First-principles data

thermal ALD of Ru on Ru(0001) from Ru(cymene)(tmm), then N2H4, doses: 10 Pa for 2 s then 100 Pa for 10 s, with 5 s purges, cymene: p-cymene, tmm: trimethylenemethane; a mean-field microkinetic model on rev-vdW-DF2 (worse than guessing on published processes) (remark: this model missed its lab check; the model has no sink for the precursor's carbon, so any that stays limits growth; self-limited growth, with solid C favoured); net growth per cycle (GPC) of Ru at 300 °C: 0.18 atoms/nm²